{"compound": "Ba3 O9 Ti1 Zr2", "space_group": "P-3m1", "method": "MACE-MPA-0 (machine-learned potential)", "frequency of the lowest Γ-point optical mode (negative values denote imaginary frequencies) [cm-1]": 67.15}
{"compound": "ordered HgS0.25Se0.5Te0.25", "space_group": "P2/m", "method": "PBEsol", "frequency of the lowest Γ-point optical mode (negative values denote imaginary frequencies) [cm-1]": -69.58}
{"compound": "ZrTe2", "space_group": "R-3m", "method": "rVV10", "frequency of the lowest Γ-point optical mode (negative values denote imaginary frequencies) [cm-1]": 19.96}
{"compound": "N2 S1 Ti2", "space_group": "I4/mmm", "method": "r2SCAN", "frequency of the lowest Γ-point optical mode (negative values denote imaginary frequencies) [cm-1]": 81.57}